Simulation summary

compound & system & theory & remark & energy of the final state with respect to the neutral passivated site alone and a free HCl molecule [eV] \\
\hline
Si dangling bond back-bonded to two Si and one O near the interface of the HfO$_2$/SiO$_2$/Si(001) stack & 0.6 Å into the Si from interface 1, the upper (001) face of Si against SiO2, total charge 0, reaction: Si-H + HCl → Si-Cl + H2 & RPBE & one path at one site in one model; the products have a lower arrangement; not checked against measurements & 0.93 \\